1. Si-I, Ag_Si, charge -1, spin 1, about C3v symmetry, nucleus: Si with 4 Si at 2.32 to 2.36 Å, 3.82 Å from the atom with the most spin, mean of 3 alike: r2SCAN on HSE06 geometries (remark: the ground state is unsure) spin density integrated over the atom's Voronoi cell 0.017 electrons